Crystal; Symmetry; System; Method; Result
wadsleyite (Mg₂SiO₄); Imma, no. 74; -; r2SCAN; "depth of the in-gap state of the self-trapped hole 2.51 eV; self-trapping energy for holes 1.04 eV"
Zr₃B₂CS₂; P3m1, no. 156; -; r2SCAN; bulk elastic modulus 65 GPa
Ac₇BaSb₅Te₂Se; Pmmm, no. 47; -; r2SCAN+rVV10; "modulus of elasticity in shear 30 GPa; Young's modulus (Y) 75 GPa"
Ca₂AuSi₃ (calcium gold silicide); P6/mmm, no. 191; -; r2SCAN; volume per atom 21.2 Å3/atom
Mn₃P₂O₈; P2₁/c, no. 14; ion: Cu, by: interstitial, directions: 1; r2SCAN+U (on a learned potential's structures, which DFT didn't relax again where its forces were small, with any size correction from that potential's own relaxations); interstitial Cu migration barrier along the lowest-energy path 1.30 eV
KIrGe (potassium iridium germanide); P4/nmm, no. 129; -; r2SCAN+rVV10; volume per atom 23.5 Å3/atom
YAlBr₆ (yttrium aluminum bromide); P-1, no. 2; -; r2SCAN+U ΔSCF; Stokes shift of the Ce³⁺ emission 0.61 eV
Bi₁₂BO₂₀; I23, no. 197; -; r2SCAN+rVV10; E_form -1.40 eV atom⁻¹
Al₇Cr₃Te₁₄ (aluminum chromium telluride); R-3, no. 148; (0001)-oriented surface; r2SCAN+rVV10; surface energy per unit area 0.12 J/m^2
PoTe₂; P-3m1, no. 164; -; r2SCAN+D4; "modulus of elasticity in shear 14 GPa; Young's modulus (Y) 36 GPa"
BiNa₂SbSe₄; P2/m, no. 10; -; r2SCAN+rVV10; "volumetric mass density 5.55 g/cc; decomposition energy ΔEd (compound minus competing phases) 13 meV/atom; cohesive energy 3.09 eV atom⁻¹"
AgZn₂AlTe₄ (silver zinc aluminum telluride); P-42m, no. 111; -; G₀W₀@r2SCAN (with r2SCAN's spin-orbit coupling added); "calculated smallest direct gap from G0W0 with spin-orbit coupling 1.71 eV; calculated offset of the smallest direct gap above the band gap in G0W0 with SOC 0.00 eV"